DFT results

Within PBE, ordered Li2Se0.75S0.25 (Pm-3m, No. 221) is found to have a volume per atom of 17.4 Å³ per atom.
Within optB88-vdW, a two-dimensional (2D) nanosheet of BN (Fmm2, No. 42) (1L nanosheet) is found to have an ionization potential (IP) of 6.11 eV.
Ta8N5 (P4/mmm, No. 123) was studied in PBEsol, where its DOS near EF (about ±0.4 eV) equals 0.525 states/eV per atom.
Within r2SCAN, a neutral Sr vacancy in SrAl4 (I4/mmm) (25-atom cell, Sr-rich) is found to have an E_f of 2.84 eV.
Ti2NbMoN4 (P3m1, No. 156) was studied in rev-vdW-DF2, where its DOS near EF (about ±0.4 eV) equals 0.545 states/eV per atom.
Within r2SCAN+D3(BJ), NbMoSSe3 (P3m1, No. 156) is found to have an enthalpy of formation of -0.92 eV atom⁻¹.
Within MS2, a (10-10) surface slab of SnCu (thickness: approx. 7 Å) is found to have a vacuum work function of 4.27 eV.
Within MACE-MPA-0 (machine-learned potential), a neutral Al antisite on the Mg site in MgAl2 (Fd-3m, No. 227) (magnesium-rich, 48 atoms/cell) is found to have an E_f of 0.60 eV.